{"formula": "Sc2SiGeSe6", "sg": "R3", "case": "-1.5% biaxial strain in the (0001) plane", "xc": "rVV10", "remark": "without LO-TO splitting", "maximum zone-center phonon frequency (no LO-TO splitting) [1/cm]": 431}